Simulation summary

formula  space group  case  theory  remark  result
Pt4 S3 Se3 Te2  No. 6  -  PBE+D3(BJ)  -  electronic DOS in a window of about ±0.4 eV centered on the Fermi energy 0.256 states/eV per atom
B1 P2 Sb1  No. 156  -  PET-MAD-S 1.6 (machine-learned potential)  without LO-TO splitting  highest-frequency Γ mode without LO–TO splitting 785 cm⁻¹
Cd1 Pb3 S1 Se3  No. 160  -  PET-OMAD-S (machine-learned potential)  -  Hill-averaged shear modulus G_H 20.94 GPa; VRH Young's modulus 55.67 GPa; stiffness matrix element C11 79.16 GPa; stiffness matrix element C12 39.68 GPa; stiffness matrix element C13 44.51 GPa; stiffness matrix element C33 73.23 GPa
Al1 Cu2 Ni1  No. 216  -  DFT (PBEsol)  -  volume 12 Å^3/atom
Al3 B2 N6 Sc1  No. 1  -  DFT (PBEsol)  -  E_form -1.3 eV per atom
WMoGe2Si2  Amm2  +0.5% biaxial strain in the (001) plane  DFT (PBE)  doubtful  electronic DOS in a window of about ±0.2 eV centered on the Fermi energy 0.150 states/eV per atom
C1 Hf2 N2 Ti1  No. 6  -  DFT (PBE)  -  electronic DOS in a window of about ±0.4 eV centered on the Fermi energy 0.308 states/eV per atom
Cu2CdSnO4  P-3m1  at 5 GPa  DFT (PBEsol)  -  DOS(E_F) 0.365 states/eV per atom; max. atomic spin moment m_s 0.161 μ_B